DFT results

r²SCAN run on (31-3)-oriented NiCu4Al5 surface [C2/m], spin-restricted finished: surface energy = 1.60 J/m²
r²SCAN run on TiCuAl [Imma] finished: volume = 14.5 Å³ per atom
r²SCAN run on chalcopyrite AgAlS2 [I-42d] finished: density = 3.89 g/cm³, energy above competing phases = -79 meV/atom, cohesive energy = 4.01 eV/atom; vs measured: density = 3.94 g/cm³ (chalcopyrite)
r2SCAN+rVV10 run on CaMgTe2O8 [P2/c] finished: density = 4.97 g/cm³, energy above competing phases = 45 meV/atom, cohesive energy = 4.54 eV/atom
r²SCAN run on MgPtBi [F-43m] finished: bulk modulus = 92 GPa
r²SCAN run on (111)-oriented Ni5SiB surface [P4/nbm], spin-restricted finished: surface energy = 2.49 J/m²
r2SCAN+U run on Co8O2(TeO6)(AsO4)2 [Cmce] finished: magnetic moment = 0.00 μB per atom
r²SCAN run on Be2Ge2As3P [C2] finished: volume = 19.2 Å³ per atom
r²SCAN run on (111)-oriented Fe2Ni5Ga surface [P4/mmm] finished: surface energy = 2.27 J/m²
r²SCAN run on (10-10)-oriented Sc2BiSe surface [P-6m2] (remark: on the Bi side of (10−10), with the saddle 0.57 eV below the gas) finished: barrier to splitting gaseous NH3 in r2SCAN = 0.00 eV
r²SCAN run on (001)-oriented MgV2O6 surface [Pnma] finished: adsorption energy of H on an anion = -0.92 eV
RPBE run on (31-1)-oriented Zr2Nb2C3 surface [C2/m] finished: adsorption energy of O by RPBE = -2.07 eV
r²SCAN run on ordered MgTe0.25S0.75 [Pm-3m] finished: magnetic moment = 0.00 μB per atom
r2SCAN+U run on ZnNi15Si8O32 [C2/m] finished: bulk modulus = 224 GPa
r²SCAN run on Cu2HgSiTe2Se2 [P1], (010) surface finished: surface energy = 0.29 J/m²
r²SCAN run on (102)-oriented Cu5Ge2Se7 surface [C2] finished: work function = 5.27 eV
r2SCAN+rVV10 run on NbZnAl2 [P4/mmm] finished: formation energy = -0.33 eV per atom
r²SCAN run on Cu2InGaSe4 [I-42m] finished: density = 5.64 g/cm³, energy above competing phases = 4 meV/atom, cohesive energy = 3.46 eV/atom
r²SCAN run on Pt5SiSb [P4/mmm] finished: formation energy = -0.44 eV per atom
HSE06 run on Na4HfSe4 [P4_2/nmc] finished: calculated band gap = 3.22 eV
r²SCAN run on Gd2W4O15 [P2_1/c], neutral tungsten vacancy defect finished: change of the net moment by a vacancy = 2 μB
r2SCAN+rVV10 run on Sc3PbN [Pm-3m] finished: density = 6.68 g/cm³, energy above competing phases = 4 meV/atom, cohesive energy = 5.34 eV/atom, states at Fermi level = 0.61 per eV per atom
r2SCAN+rVV10 run on AgMgF3 [Pnma] finished: magnetic moment = 0.00 μB per atom
r²SCAN run on B16PoSe15 [Cm] finished: electronic permittivity by r2SCAN = 6.99